Crystal  Symmetry  Method  Volume [Å3/atom]
LiCsTe  P4/nmm, No. 129  DFT-HSE06  35
Sn$_2$NaP$_2$  P$\bar{3}$m1, No. 164  r²SCAN+rVV10  24